{"formula": "iridium oxide", "case": "(100) thin film, ~9 Å thick, outermost O replaced by S", "xc": "PBE", "D(E) averaged from about 0.2 eV below to about 0.2 eV above EF [states/eV per atom]": 0.534}
{"formula": "FeMnSSe", "sg": "R3m", "case": "(11-20) surface, 3.5 Å film", "xc": "r²SCAN", "net magnetic moment μ [Bohr magnetons per atom]": 1.75}
{"formula": "ScZnInO4", "sg": "R3m", "xc": "PBEsol", "lattice parameter a [Å]": 3.401, "cell parameter along the c axis [Å]": 26.43, "density [g/cm3]": 5.443, "mean nearest-neighbour distance [Å]": 2.029, "shortest interatomic distance d_min [Å]": 1.963}
{"formula": "monoclinic indium monoselenide", "case": "free-standing 2D crystal, 4-layer stack", "xc": "PBE+D3", "average electron effective mass [m0]": 0.31}
{"formula": "hcp copper", "sg": "P6₃/mmc", "xc": "PBEsol", "D(E) averaged from about 0.4 eV below to about 0.4 eV above EF [states/eV per atom]": 0.308}
{"formula": "YInO3", "sg": "R32", "case": "neutral In vacancy, 30-atom cell, from the pure elements", "xc": "PBEsol", "formation energy E_f [eV]": 8.68}
{"formula": "ordered Hf₀.₅Zr₀.₅S₀.₇₅Se₁.₂₅", "sg": "P3m1", "case": "Cl_Se (site 5 of 5), doped with 20% chlorine", "xc": "PBE+D3(BJ)", "lattice parameter a [Å]": 3.646, "cell parameter along the c axis [Å]": 23.84, "average distance from the dopant site to its 3 nearest neighbors [Å]": 2.655, "ΔV_atom/V_atom [%]": -1.843}
{"formula": "ζ′-Au₅Sn", "case": "neutral V_Sn, 24-atom cell, Au-rich growth conditions", "xc": "PBEsol", "formation energy E_f [eV]": 0.87}
{"formula": "Zr2TaNbN4", "sg": "Pmm2", "case": "Bi substituting for Nb, 1 in 4", "xc": "r²SCAN", "substitution energy [eV]": 6.69}
{"formula": "Hg₂ZnTe₃", "sg": "P1", "case": "Bi_Te (site 5 of 6), 1 out of 12", "xc": "r²SCAN", "substitution energy [eV]": 1.35}
{"formula": "GaAl₅As₆", "sg": "Pmm2", "case": "Sb_As (site 2 of 4), 1 out of 12", "xc": "PBEsol", "substitution energy [eV]": 0.71}
{"formula": "Ni", "sg": "Fm-3m", "case": "(111) surface, 7.9 Å film", "experiment": "work function 5.22 eV (fcc, single crystal, (111) face, thermionic emission)", "xc": "PBE", "work function [eV]": 5.00}
{"formula": "AuAg₆", "sg": "R3̄", "xc": "PET-OMat-S (machine-learned potential)", "bulk elastic modulus [GPa]": 93}
{"formula": "Cs2S3", "sg": "Cmc21", "case": "As substituting for S (7-fold site), 8.33% As", "xc": "PBEsol", "net μ_spin per cell [μB]": 1, "largest local spin magnetic moment μ_spin [μB]": 0.209}
{"formula": "silver", "case": "(0001) thin film, approximately 7 Å thick", "xc": "r2SCAN+rVV10", "work function [eV]": 4.64}
{"formula": "CdHgS2", "sg": "R3m", "case": "(11-20) surface, 4.1 Å film", "xc": "PBE", "ionisation energy [eV]": 5.74}
{"formula": "CsCl-type SiCo (110)", "sg": "Pm3̄m", "case": "film 17.7 angstroms in thickness", "xc": "PET-OMat-S (machine-learned potential)", "specific surface energy [J/m^2]": 0.82}
{"formula": "PtNiAl₂ (110)", "sg": "P4/mmm", "case": "film 8.4 angstroms in thickness", "xc": "revPBE", "D(E) averaged from about 0.2 eV below to about 0.2 eV above EF [states/eV per atom]": 0.488}
{"formula": "ordered Mg₀.₂₅Cd₀.₂₅Zn₀.₅O (010)", "sg": "Amm2", "case": "film 8.0 angstroms in thickness", "xc": "PW91", "remark": "doubtful: it includes the strain energy of another functional's geometry", "specific surface energy [J/m^2]": 2.11}
{"formula": "ordered Ge₀.₅Si₀.₅O₂ (110)", "sg": "I4₁md", "case": "film 6.5 angstroms in thickness", "xc": "PBEsol", "electron affinity χ [eV]": 5.51}
{"formula": "CaSc₂CO₂ (100)", "sg": "I4/mmm", "case": "film 3.9 angstroms in thickness", "xc": "PBE", "ionisation energy [eV]": 2.37}
{"formula": "thortveitite-type indium disilicate (110)", "case": "film 10.4 angstroms in thickness", "xc": "PBEsol", "mean nearest-neighbour distance [Å]": 1.724, "slab thickness between the outermost nuclei [Å]": 9.512, "shortest interatomic distance d_min [Å]": 1.623}
{"formula": "PtCu₃", "sg": "Pm3̄m", "case": "Ir_Pt, 1 out of 8", "xc": "LDA", "remark": "doubtful: it includes the strain energy of another functional's geometry", "substitution energy [eV]": 1.15}
{"formula": "B2 RuTi (110)", "sg": "Pm3̄m", "case": "film 4.4 angstroms in thickness", "xc": "PBE", "work function [eV]": 4.39}
{"formula": "ordered Ge₀.₅SiSn₀.₅C", "sg": "I4̄m2", "xc": "PBEsol", "calculated VBM–CBM gap [eV]": 0.00}
{"formula": "eta-TiNi₃ (0001)", "sg": "P6₃/mmc", "case": "film 18.5 angstroms in thickness", "xc": "PET-OMat-S (machine-learned potential)", "specific surface energy [J/m^2]": 2.07}
{"formula": "CoCu₄", "sg": "C2/m", "xc": "PBEsol", "D(E) averaged from about 0.4 eV below to about 0.4 eV above EF [states/eV per atom]": 0.704, "electron spin polarization in an energy window around EF [%]": -51.92, "largest local spin magnetic moment μ_spin [μB]": 1.407}
{"formula": "Ta₂NbC₃ (010)", "sg": "Immm", "case": "film 6.7 angstroms in thickness", "xc": "PBE", "specific surface energy [J/m^2]": 1.51}
{"formula": "Ta₂Mo₃C₅", "sg": "P6̄m2", "case": "O_C (site 3 of 3), doped with 20% oxygen", "xc": "PBEsol", "D(E) averaged from about 0.4 eV below to about 0.4 eV above EF [states/eV per atom]": 0.458}
{"formula": "ordered Na₀.₅Li₀.₅NbBr₆", "sg": "Pc", "xc": "PBE+D3(BJ)", "remark": "without LO-TO splitting", "highest Γ-point phonon frequency [cm⁻¹]": 287}
{"formula": "NiZnAl₄", "sg": "I422", "xc": "MACE-MPA-0 (machine-learned potential)", "volume per atom [Å^3/atom]": 15.0}
{"formula": "CdTeMoO₆", "sg": "P4̄2₁m", "case": "free-standing 2D crystal, 1L", "xc": "rev-vdW-DF2", "cleavage energy [J/m^2]": 0.45}